Within HSE06-D3(BJ)//r2SCAN+rVV10 with a CCSD(T) cluster correction, the etch step (*O)Si(OH)3 + H2O(g) → *OH + Si(OH)4(g) (H2O breaking the last Si-O back bond; once the site has reacted with 2 H2O) on hydroxylated α-quartz SiO2(10-10) with 7.6 vicinal silanols nm⁻² (1.31 nm² slab model) (remark: not checked against measurements) is found to have a binding energy of the reactant to the surface (negative if bound) of -0.74 eV, a reaction energy from separated reactants to separated products of 0.84 eV, a reaction energy from separated reactants to adsorbed products of -0.16 eV and a desorption energy E_des of the volatile product of 1.01 eV.

Interstitial Ru in Ga3AlP4 in P-43m (an ordered alloy) was studied in DD-RSH-CAM, where its nearest-neighbour distance d_NN of Ru (neighbour: Al), charge +2 equals 2.52 angstrom, its nearest-neighbour distance d_NN of Ru (neighbour: Al), charge +1 equals 2.49 angstrom, its nearest-neighbour distance d_NN of Ru (neighbour: Al), charge 0 equals 2.46 angstrom and its nearest-neighbour distance d_NN of Ru (neighbour: P), charge -2 equals 2.46 angstrom.

F⁻ attack on a Si(OH)3-Ge(GeH3)3 cluster representing SiGe with Si–Ge bond rupture in aqueous medium (microsolvated by 3 extra waters, 1 mol/L etchant, associative route) was studied in PBE0-D3(BJ)/SMD//B3LYP-D4 (remark: this method missed its lab check; the change with temperature is unreliable; ωB97M-V's barriers for Ge and SiGe are far above those from measured etch rates), where its log10(k_Eyring/s⁻¹) per bond at 80 °C with 1 mol/L etchant equals 4.3.

Within transition-state theory on r2SCAN+rVV10, a Cu adatom on Os(0001) (remark: this method missed its lab check on barriers; only a scale, as the barrier is under 3 kT) is found to have a single-path hopping rate in the most favorable direction at 400 °C of 1.3e+11 s⁻¹.

Within r2SCAN+rVV10, the reaction GeH4(g) → GeH3* + H* (dissociative adsorption) at two neighbouring atoms of a step's edge (bare C and bare C) on otherwise H-covered 4H-SiC(0001) with bilayer steps (2.62 nm² cell) (remark: its electronic state is in doubt; the saddle covers only part of the step) is found to have a ZPE correction to the activation barrier, relative to the adsorbed state of -0.07 eV and a ZPE correction to the transition state energy, referenced to the separated reactants of -0.05 eV.

An O atom (bonded to 1 In and 2 Ga at 1.88 to 2.01 Å) in a-In-Ga-O (cation ratio In:Ga = 1:5) (defect-free, melt-quenched sample 7) was studied in HSE06 on r2SCAN geometries (remark: such values missed their lab check; a learned potential made the glass), where its oxygen-17 quadrupolar coupling C_Q equals 5.30 MHz.

Within HSE06, Ti_In with added H near the a-HfO2/a-In2O3 interface (z = 3.0 Å into amorphous In2O3, with z = 0 at interface 1) (remark: one site in one model; its depth differs with its charge; not checked against measurements) is found to have a binding energy of H relative to a free H atom (positive if bound), Fermi level at the VBM of amorphous In2O3 of 5.45 eV and a binding energy of H relative to a free H atom (positive if bound), Fermi level at midgap of amorphous In2O3 of 4.43 eV.

An O atom (neighbours Ga at 1.91 Å (which has 3 O), Ga at 1.99 Å (5 O), Zn at 2.02 Å (4 O), In at 2.29 Å (5 O); 2.67 Å from the defect) at an O vacancy holding one H (charge -1; as H on metal; the missing O was bonded to 2 In, 1 Ga and 1 Zn; nearest metals In at 2.1 Å, Zn at 2.1 Å, Ga at 2.3 Å, In at 2.9 Å and Ga at 3.4 Å) in amorphous In-Ga-Zn oxide (In:Ga:Zn = 2:3:1) was studied in r2SCAN (remark: not checked against measurements; a learned potential made the glass; it may ionize in a larger cell; metals trap two of the electrons, and in HSE06 such forms are almost never as stable as charge +1; without the cell's charged background, about 0.2 eV higher per unit of positive charge; with the core hole its sign may differ), where its initial-state chemical shift of the O 1s binding energy from its mean in the defect-free film equals -0.13 eV and its defect-induced initial-state shift in the O 1s binding energy of the same atom equals 0.49 eV.